First-principles data

According to DFT (r2SCAN), F on O's site next to Ti on Hf's site in monoclinic HfO2 (P21/c) (charge +1, on the O site with 3 Hf at 2.04 to 2.14 Å, atom: Hf with 6 O at 2.03 to 2.21 Å and 1 F at 2.18 Å, 2.2 Å from the defect) has a Bader charge of Hf (ground state) of 2.67 e and a change in the Bader charge of Hf (from the perfect crystal) of 0.02 e.